Calculated properties

Compound, Symmetry, Theory, Result
hexagonal KCoCl3, "P63/mmc, no. 194", r2SCAN+U, average atomic basin volume of potassium from Bader analysis 23.0 Å³; average atomic basin volume of cobalt from Bader analysis 10.3 Å³; average atomic basin volume of chlorine from Bader analysis 30.0 Å³
tetragonal Sc2Rh, "I4/mcm, no. 140", r²SCAN, average atomic basin volume of scandium from Bader analysis 14.4 Å³; average atomic basin volume of rhodium from Bader analysis 31.1 Å³
La5FePb3, P63/mcm, r²SCAN, average atomic basin volume of lanthanum from Bader analysis 26.7 Å³; average atomic basin volume of iron from Bader analysis 25.9 Å³; average atomic basin volume of lead from Bader analysis 44.3 Å³
Nb3V, Fm-3m, r²SCAN, average atomic basin volume of niobium from Bader analysis 18.3 Å³; average atomic basin volume of vanadium from Bader analysis 13.8 Å³